Within r2SCAN+rVV10, Rb2SiP2 (Ibam, #72) is found to have a volume of 29 Å³/atom.
the Sc4PtGe3(112) surface (Pmm2, #25) was studied in r²SCAN, where its surface energy equals 1.3 J/m2.
Within r²SCAN, ZnAlON (Pca21, #29) is found to have a bulk modulus of 177 GPa.
Within r²SCAN, NaYIrO4 (Amm2, #38) (remark: the magnetic order is undecided) is found to have a net moment of 0.0 μB/atom.